Simulation summary

Calculations on Zr6Ru5Zn [Immm] with DFT (r2SCAN) yield a Fermi-level density of states of 0.34 per eV per atom. Calculations on La3Au2Al7 [R-3m] with DFT (r2SCAN) yield a V/N of 21.0 Å³/atom. Calculations on Hf2Ni3 [I4/mmm] with DFT (r2SCAN) yield a Fermi-level density of states of 0.47 per eV per atom. Calculations on Cs2KRh(CN)6 [P2_1/c] with DFT (r2SCAN) yield a K/G of 3.06, a longitudinal speed of sound of 2.96 km/s, a shear sound velocity of 1.41 km/s, an average sound velocity of 1.59 km/s, a TD of 168 K and a κL,min of 0.41 W/m·K. With r²SCAN+U+rVV10, we obtain for NaNpVCl6 [P-31c] an electron DOS mass mde of 20 m0, a conduction-band effective DOS at 300 K of 2.3e+21 cm^-3, an energy separation to the next conduction band of the same spin of 0.00 eV, a density of states effective mass of holes of 25 m0, a valence band effective density of states Nv at 300 K of 3.1e+21 cm^-3 and an energy offset ΔE to the next same-spin valence band of 0.00 eV. Calculations on NaSrBO3 [P2_1/c] with DFT (r2SCAN) yield a bulk modulus of 80 GPa. With DFT (r2SCAN), we obtain for PdGa2 [Cmce] a color coordinate L* of 82, a redness (a*) of 5, a b* value of 2 and a C* of 5. With DFT (r2SCAN), we obtain for Sc4PtCu2Ag [R-3m] an optical absorption per unit volume of a small spherical particle in water between 400 and 700 nm of 28 μm²/μm³ and an optical absorption per unit volume of a small spherical particle in water between 700 and 1350 nm of 7.6 μm²/μm³. With hybrid DFT (HSE06), we obtain for AuAlTe [C2/m] a calculated band gap of 0.00 eV. With DFT (r2SCAN), we obtain for Rb2KPbF8 [P2/m] an average volume of rubidium atoms by Bader partitioning of 25.9 Å3, an average volume of potassium atoms by Bader partitioning of 19.9 Å3, an average volume of lead atoms by Bader partitioning of 13.2 Å3 and an average volume of fluorine atoms by Bader partitioning of 17.0 Å3. Calculations on Y(CO3)F [P-62m] with DFT (r2SCAN) yield a density of 4.30 g/cm³. With DFT (r2SCAN), we obtain for BaSr2SnO5 [Immm] a Ba-site Vzz of 14.2 ×10²¹ V/m², a Ba quadrupolar asymmetry parameter ηQ of 0.11, a magnitude of the Ba quadrupole coupling constant of 81.3 MHz, a highest Ba NQR frequency of 40.7 MHz, a Sr-site Vzz of -6.85 ×10²¹ V/m² and a Sr quadrupolar asymmetry parameter ηQ of 0.72. Calculations on ScPSe3S [P-1] with r²SCAN+rVV10 shifted to the HSE06 gap yield a principal refractive index at 589 nm (axis nearly normal to the ab plane) of 2.68, a refractive index at 589 nm in a direction 6° from the b axis of 2.93 and a n(589 nm) nearly ⊥ bc of 3.16. With r²SCAN shifted to the HSE06 gap+SOC, we obtain for CsK3ZnBi2 [P6_3/mmc] a calculated absorption threshold measured from the band-gap energy of 0.58 eV, a photon energy at which the direct absorption coefficient reaches 10 μm⁻¹ of 1.60 eV, an α_dir(589 nm) of 17 per μm and an ideal solar cell efficiency for a 0.5 μm thick absorber with direct absorption only of 14.0 %. Calculations on Ni2Ga [C2/m] with DFT (r2SCAN) yield a dNN(Ni–Ga) of 2.42 Å and a distance between nearest nickel atoms of 2.46 Å. Calculations on SbAs3 [R-3m] with r²SCAN+rVV10 yield a Fermi-level density of states of 0.12 per eV per atom. Calculations on Sc6CuSn2 [P-62m] with DFT (r2SCAN) yield an occupation n_5p per Sn atom of 3.4 and a barycentre of the filled part of the Sn 5p band referenced to the Fermi energy of -2.41 eV. Calculations on AgCuGa2Te2Se2 [C2] with r²SCAN+rVV10 yield an electron DOS mass mde of 0.084 m0, a conduction-band effective DOS at 300 K of 6.1e+17 cm^-3, an energy offset of the second conduction band from the first of 1.44 eV, an effective mass of holes of 0.67 m0, a density of states effective mass of holes of 1.0 m0 and a valence band effective density of states Nv at 300 K of 2.7e+19 cm^-3. Calculations on ScMnFeB2 [I-4m2] with DFT (r2SCAN) yield a logarithmic volume derivative of the magnetic moment of 1.53 and an inverse volume compressibility of 186 GPa. Calculations on SrLaTiO4 [Aem2] with r²SCAN+U yield a formation enthalpy of -3.42 eV per atom. Calculations on Yb2Te4SO14 [P-1] with DFT (r2SCAN) yield a hole mass along an axis tilted 22° from [1−11] of 5.8 m0, a hole mass along an axis tilted 13° from [110] of 10 m0 and a hole effective mass at 22° from the normal to the ab plane of 18 m0. Calculations on LaAu3In4 [P4/mmm] with DFT (r2SCAN) yield a calculated SOC-corrected band gap of 0.00 eV. Calculations on ordered Cd0.5Zn0.5GeAs2 [I-4] with DFT (r2SCAN) yield a r2SCAN band gap without spin-orbit coupling of 0.32 eV. With DFT (r2SCAN), we obtain for Ti4ZnAlC2 [P-6m2] a formation enthalpy of -0.70 eV per atom.